Si$_3$H$_8$* + Br* → SiH$_3$SiH$_2$SiH$_2$* + HBr* on the Si-terminated TiSi(210) surface (b < c < a) | optB88-vdW//rev-vdW-DF2 (remark: the same calculation in rev-vdW-DF2 missed its lab check; an adsorbate has partly split; a lower path, on which other bonds change too, may exist) | activation energy relative to the separately adsorbed reactants: 1.71 eV
a-InGaZnO (In:Ga:Zn = 2:1:1), O atom (bonded to 4 In at 2.15 to 2.27 Å), non-defective cell, melt-quench realization 7 | r2SCAN with semicore states (remark: such values missed their lab check; a learned potential made the glass) | ¹⁷O quadrupole coupling C_Q (eQV_zz/h): -2.97 MHz
gas-phase reaction Ag(NMe2) → Ag + NMe2 | a collision-limit estimate on ωB97M-V//PBE0-D3(BJ) (remark: not checked against measurements) | upper bound on log10(k∞/s⁻¹) at 200 °C: 3.7 | upper bound on log10(k∞/s⁻¹) at 300 °C: 5.9 | upper bound on log10(k∞/s⁻¹) at 400 °C: 7.4
wz-AlN:B,Gd with 16.7% B and 16.7% Gd as percentages of all cation sites, zero stress, one Al$_{32}$B$_8$Gd$_8$N$_{48}$ special quasirandom structure (SQS), single-domain | DFT (LDA) (remark: the same calculation in r2SCAN+rVV10 missed its lab check) | d33 piezoelectric coefficient: 10.4 pm/V | d31 piezoelectric coefficient: -4.8 pm/V | d15 piezoelectric coefficient: -4.6 pm/V | effective thin-film piezoelectric constant d33,f, clamped in plane, along c: 6.54 pm/V
gas-phase dissociative ionization e⁻ + CuCp(NCMe) → Cu(NCMe) + Cp⁺ + 2 e⁻, NCMe: acetonitrile | B2GP-PLYP-D3(BJ)//ωB97X-D3(BJ) (remark: not checked against measurements) | thermochemical threshold E$_{th}$(0 K): 11.77 eV
amorphous In-Ga oxide (In:Ga = 3:1), In atom (with a share of the trapped electrons; neighbours O at 2.11, 2.11, 2.26 and 2.42 Å; nearest metal Ga at 2.74 Å; 1.66 Å from the defect) at an O vacancy holding one H (charge -1; as H on metal; the missing O was bonded to 3 In and 1 Ga; nearest metals Ga at 1.3 Å, In at 1.7 Å, In at 2.6 Å, In at 2.6 Å and In at 3.7 Å) | HSE06 ΔSCF on r2SCAN geometries (remark: not checked against measurements; a learned potential made the glass; metals trap two of the electrons, and in HSE06 such forms are almost never as stable as charge +1; without the cell's charged background, about 0.2 eV higher per unit of positive charge) | In 3d binding energy relative to the average for indium in the defect-free film: -0.70 eV
amorphous In-Ga-Zn oxide (In:Ga:Zn = 1:2:1), Zn atom (bonded to 5 O at 1.94 to 2.44 Å), defect-free, quenched sample 1 | r2SCAN with semicore states (remark: such values missed their lab check; a learned potential made the glass) | ⁶⁷Zn quadrupole coupling constant (C_Q): 19.9 MHz
abstraction reaction RuOF$_4$ + H → RuOF$_3$ + HF in the gas phase | PBE0-D3(BJ)//ωB97X-D3(BJ) (remark: the same calculation in ωB97M-V missed its lab check on transition metals' reaction enthalpies) | Δ$_r$H(298 K): -273.5 kJ mol⁻¹
monoclinic HfO2 (P21/c), interstitial Cu, charge -1, atom: Cu with 4 O at 1.95 to 2.38 Å and 5 Hf at 2.54 to 2.81 Å, part of the defect | r2SCAN ΔSCF (remark: such values missed their lab check, which had only other elements) | Cu 2p BE shift referenced to the copper-on-hafnium defect with charge -3: 2.43 eV | initial-state contribution to the Cu 2p core-level shift relative to substitutional Cu on the Hf site in charge state -3: 3.15 eV | final-state relaxation contribution to the Cu 2p BE shift (reference: Cu on the Hf sublattice at charge -3): -0.72 eV
cubic columbium (Nb) (Im-3m), brittle cleavage parallel to the (100) crystallographic plane, fracture between adjacent planes of atoms initially 1.65 Å apart | DFT (r2SCAN) (remark: not checked against measurements) | Griffith work of fracture after relaxation in a 1×1 in-plane cell (both fracture surfaces together): 4.92 J/m2 | rigid decohesion energy (sum over both surfaces, no relaxation): 5.36 J/m2 | maximum traction under rigid separation: 29.4 GPa | opening δ at σ$_{max}$: 0.8 angstrom | rigid W$_{sep}$ per broken bond: 0.61 eV
twin boundary on (32-54) in WC-type MoP | DFT (PBEsol) (remark: not checked against measurements) | GB energy: 1.824 J/m2
CaCu5-type SrCu$_5$ | DFT (PBEsol) (remark: not checked against measurements) | square of the intraband plasma energy along the a axis: 24.4 eV² | c-axis Drude plasma energy squared: 53.0 eV²
the gas-phase ion-pair formation e⁻ + MoCp2Cl → MoCpCl⁺ + Cp⁻ + e⁻ | r2SCAN-D4//ωB97X-D3(BJ) (remark: not checked against measurements) | thermochemical threshold E$_{th}$(0 K): 8.21 eV
magnesium monoxide (MgO), O-site P (PO), charge state -1, free-carrier scattering neglected, defect concentration 1 × 10²⁰ cm⁻³ | r2SCAN + T-matrix and Boltzmann transport (remark: this method missed its lab check on dopants that give free carriers; the defect's scattering is probably a little low) | phononic thermal conductivity k$_{ph}$ at 200 K: 56.9 W/m·K | phononic thermal conductivity k$_{ph}$ at 400 K: 29.6 W/m·K | phononic thermal conductivity k$_{ph}$ at 600 K: 20.0 W/m·K
bare Cu2O(111), ordered monolayer of the carboxylic acid C7H6O2 (R-COOH → RCOO* + H*, R = phenyl, H* on a surface anion), 4.84 molecules per nm², 3 per cell | rev-vdW-DF2 (remark: this kind of calculation missed its lab check; such changes were mostly too negative; a non-stoichiometric surface may be more stable; not every molecule is bonded to the surface; protons moved, so the layer isn't quite the equation's product; includes a rearrangement of the surface) | change in work function after coating, taken as the vacuum-level step with band bending neglected: -1.71 eV
bare TiN(100), inhibitor layer of 1,2,4-triazole (bound by triazole → C2H2N3* + ½ H2), 1.78 nm² cell | RPBE//r2SCAN+rVV10 (remark: r2SCAN+rVV10 missed its lab check on layers' densities and losses) | θ$_{sat}$, until sites run out or further molecules gain over 1.2 eV less than the first: 4.5 molecules per nm²
InGaZnO$_4$ quenched into the amorphous state at 270 K ps⁻¹, Zn atom (bonded to 4 O and 1 H; to 4 O without the defect; 2.10 Å from the defect) at interstitial H (charge -1; as H on metal; nearest metals In at 1.8 Å, Zn at 2.1 Å, In at 2.8 Å, Ga at 3.1 Å and Zn at 3.3 Å) | HSE06 on r2SCAN geometries (remark: such values missed their lab check; a learned potential made the glass; usually not the lowest form at this charge; includes a lasting rearrangement of the glass; the sign means little, as η is near 1) | ⁶⁷Zn quadrupole coupling constant (C_Q): -25.6 MHz
the reaction COOH* → CO* + OH* on Ni(111) | harmonic transition-state theory on optB88-vdW//rev-vdW-DF2 (remark: the same calculation in rev-vdW-DF2 missed its lab check on barriers) | log₁₀ of the forward rate constant k$_f$ (s⁻¹) at 200 °C: 9.8 | log₁₀ of the forward rate constant k$_f$ (s⁻¹) at 300 °C: 10.4 | log₁₀ of the forward rate constant k$_f$ (s⁻¹) at 400 °C: 10.9 | log10 of the reverse rate constant in s⁻¹ at 300 °C, per site at unit coverages: 0.5
lateral Te divacancy within one Te sublayer of unsupported monolayer 2H-MoTe$_2$ | r2SCAN+rVV10 + SOC (remark: such values missed their lab check) | donor level (+1/0) above E$_v$: -0.20 eV | donor level (+1/0) below E$_c$: 1.24 eV | (+1/0) charge transition level relative to the vacuum level: -5.15 eV | acceptor level (0/-1) above E$_v$: 0.57 eV | acceptor level (0/-1) below E$_c$: 0.47 eV | (0/-1) charge transition level relative to the vacuum level: -4.38 eV
the gas-phase dissociative electron attachment e⁻ + MnO3Cl → MnO2Cl + O⁻ | PBE0-D3(BJ)//ωB97X-D3(BJ) (remark: not checked against measurements; the double hybrid and the other functionals disagree; a ground state's spin is unsure) | thermochemical threshold E$_{th}$(0 K): 1.27 eV
bare Mo(110), reaction MoO2Cl2 → MoO2Cl2* (between the inhibitors) at a full inhibitor layer of trimethoxy(propyl)silane (bound by Si(nPr)(OMe)3 → SiC5H13O2* + CH2O* + ½ H2; 2.0 per nm²), 1.54 nm² cell | optB88-vdW//r2SCAN+rVV10 (remark: not checked against measurements) | reaction energy from the separated reactants to the adsorbed products: -3.64 eV
NaSi6 (Cmcm), r2SCAN structure, axes a < b < c | LAK | mean Fermi velocity v$_F$: 7.25 ×10⁵ m/s
clean Si(001)-2x1 with its in-plane lattice constant changed by −3.0%, reaction Ge2H6(g) → GeH3* + GeH3* (dissociative adsorption; the two halves go to facing atoms of two dimer rows) at whichever two nearby dimer atoms give the lowest path (bare Si and bare Si), 2.22 nm² simulation cell | RPBE//r2SCAN+rVV10 (remark: not checked against measurements) | adsorption energy prior to reaction, negative for binding: 0.04 eV | E$_{rxn}$ at the most stable site found (product vs. separated reactants): -1.64 eV
diffusion of subsurface H toward the Ir(111) surface, H_sub → H_ads at 1.7 atoms nm⁻², minimum-energy sites, subsurface site taken within the first 2.15 Å | RPBE on rescaled rev-vdW-DF2 geometries | overall activation barrier E$_a$ (not ZPE-corrected): 0.04 eV